With CCSD(T)//ωB97X-D3(BJ), we obtain for the electron-impact fragmentation of BH(NH$_{3}$) gas into the cation B(NH$_{3}$)⁺ and the atomic anion H⁻ (remark: not checked against measurements; a ground state's spin is unsure; spin-contaminated) a thermochemical threshold energy at 0 K of 8.62 eV. Calculations on the intermediate in the aqueous cleavage of the Si-O bond of Si(CH3)(OH)2-OSi(OH)3 (a cluster model of a low-k organosilicate) by acid hydrolysis with H3O⁺ (3 further explicit waters, etchant at 1 mol/L, associative path; at this point: adduct) with ωB97M-V/SMD//B3LYP-D4 yield a Si-O Wiberg bond order (bond to the leaving group) of 0.39, an intrinsic atomic orbital charge on the central Si of 1.79 e and an intrinsic atomic orbital charge on the leaving O of -0.86 e. Calculations on the gas-phase addition WOCl4 + BCl3 → W(BCl2O)Cl5 with transition-state theory with Eckart tunneling on ωB97M-V//ωB97X-D3(BJ) (remark: not checked against measurements; may be far slower at low pressure) yield a log10 of the reaction probability per collision (100 °C, high-pressure limit) of -12.6, a log10 of the reaction probability per collision (200 °C, high-pressure limit) of -11.1, a log10 of the reaction probability per collision (300 °C, high-pressure limit) of -10.1 and a log10 of the reaction probability per collision (400 °C, high-pressure limit) of -9.4. With LDA, we obtain for rock salt GaN (stress-free) a lattice constant a of 4.182 Å. With detailed balance with unit sticking on optB88-vdW//rev-vdW-DF2, we obtain for CH2C(OH)CHCO adsorbed on Ni(111) (remark: the same calculation in rev-vdW-DF2 missed its lab check on binding energies) a log10 of the desorption rate constant in s⁻¹ (200 °C) of -5.4, a log10 of the desorption rate constant in s⁻¹ (300 °C) of -1.1 and a log10 of the desorption rate constant in s⁻¹ (400 °C) of 1.8. With DD-PBE0, we obtain for (O$_{2}$)_i in amorphous In–Ga–Zn–O (In:Ga:Zn = 1:1:4) (mean over sites beside voids) (remark: a learned potential made the glass; not checked against measurements, and a related check on crystals missed) an effective correlation energy U of 0.51 eV. Calculations on N in-diffusion at Al-terminated RuAl(100) (the most weakly bound atom of an adsorbed layer of 9.8 N atoms/nm² (7 per cell), with the others left on the surface, from its most stable site on the surface to that up to 2.15 Å deep) with r²SCAN+rVV10 + harmonic transition-state theory on rescaled rev-vdW-DF2 geometries and vibrations (remark: not checked against measurements) yield a log10 of the rate constant in s⁻¹ (200 °C) of -24.9, a log10 of the rate constant in s⁻¹ (300 °C) of -18.3 and a log10 of the rate constant in s⁻¹ (400 °C) of -13.6. With HSE06, we obtain for the oxygen–hydrogen complex (O$_{i}$–H$_{i}$) in quartz (silicon dioxide) (space group No. 154) (in its lowest form at each charge) (remark: not checked against measurements) a transition level above valence band (+1/0) of 2.23 eV, a pressure coefficient of the transition level's height above the valence band (+1/0) of 71 meV/GPa and a pressure coefficient of the transition level's depth below the conduction band (+1/0) of 34 meV/GPa. With r²SCAN, we obtain for the 11 O atoms (those within 4 Å of the defect) at interstitial H (charge -1; as H on metal; nearest metals In at 1.9 Å, In at 2.0 Å, Zn at 2.2 Å, Ga at 3.2 Å and Zn at 3.3 Å) in low-density amorphous structure of InGaZnO$_{4}$ at 5.53 grams per cubic centimetre (remark: not checked against measurements; a learned potential made the glass; usually not the lowest form at this charge; without the cell's charged background, about 0.2 eV higher per unit of positive charge) a mean initial-state O 1s binding-energy shift (relative to the same atoms without the defect) of -0.20 eV. With r²SCAN-D4/SMD//B3LYP-D4, we obtain for aqueous-phase scission of the indium–arsenic bond in InCl$_{2}$(H$_{2}$O)-AsH$_{2}$ (a molecular model for InAs) by HBr (3 further explicit waters, etchant at 1 mol/L, its parts already together, a path on which the metal first binds the new group) (remark: this method missed its lab check; the metal has fewer neighbors than in many solids, so may react far more easily than its film; the metal may hold too few waters; ωB97M-V's barriers on metals are below measured ones) a Gibbs energy barrier at 25 °C (largest rise from the reactants or any minimum reached first) of 45.7 kJ/mol and a log10 of the Eyring rate per bond in s⁻¹ (25 °C, 1 mol/L of preassociated etchant) of 4.8. With r²SCAN with HSE06 band edges, we obtain for substitutional gallium on the hafnium site in ordered Hf$_{0.5}$Zr$_{0.5}$O$_{2}$ (space group No. 2) (an ordered alloy, with the pure elements as reservoirs) (remark: not checked against measurements) a formation energy with Fermi level in mid gap of 6.45 eV and a most stable charge with Fermi level in mid gap of -1 e. Calculations on the gas-phase ion-pair formation e⁻ + SnMe3(OPh) → SnMe3⁺ + OPh⁻ + e⁻ with r²SCAN-D4//ωB97X-D3(BJ) (remark: not checked against measurements) yield a thermochemical threshold energy at 0 K of 7.00 eV. Calculations on BF$_{2}$* → BF* + F* on Mo(321) precovered with 23.4 B/nm² (1.11 nm² cell) with rev-vdW-DF2 (remark: the layer has a lower arrangement that the search missed; the barrier may be too high, as the path starts above the reactants' lowest state; the surface itself rearranges; the layer rearranges into a lower form than its reference) yield a B-F distance in the transition state (breaking bond) of 2.08 Å, a magnitude of the transition state's imaginary frequency (rigid slab) of 239 cm-1, a net Bader charge on the adsorbate in the transition state of -0.53 e and a zero-point correction to the forward barrier of -0.05 eV. Calculations on the gas-phase dissociation SnMe2(tBu)⁺ → SnMe(tBu) + CH3⁺ with ωB97M-V//ωB97X-D3(BJ) (remark: not checked against measurements) yield a dissociation energy at 0 K of 5.32 eV. With transition-state theory on r²SCAN+rVV10, we obtain for the reaction O-H* + InMe3 → O-InMe2* + CH4 (InMe3 = trimethylindium) on OH-terminated amorphous Al$_{2}$O$_{3}$ (7.2 OH nm⁻²) (1.11 nm² cell, gas at 10 Pa) (remark: this method missed its lab check on sticking probabilities; includes a surface proton's move; one patch of a glass that a learned potential made; the slab has a lower form; with estimated vibrations) a Arrhenius activation energy of the reaction from the adsorbed state (250 °C) of 0.27 eV, a log10 of the prefactor of the reaction from the adsorbed state in s⁻¹ (250 °C) of 13.0 and a log10 of the rate constant of the reaction from the adsorbed state in s⁻¹ (250 °C) of 10.4. Calculations on D03 Ni$_{3}$Sb (r2SCAN structure) with HSE06 + Boltzmann transport with a constant mean free path (remark: not checked against measurements; the lattice has imaginary phonons at 295 K in one or more functionals) yield a transverse orbital magnetoresistance Δρ/ρ (averaged over three axes, with field times mean free path at 100 T nm) of 0.47 %, a transverse orbital magnetoresistance Δρ/ρ (averaged over three axes, with field times mean free path at 1000 T nm) of 12 %, a longitudinal orbital magnetoresistance Δρ/ρ (averaged over three axes, with field times mean free path at 100 T nm) of 0.38 % and a longitudinal orbital magnetoresistance Δρ/ρ (averaged over three axes, with field times mean free path at 1000 T nm) of 8.8 %.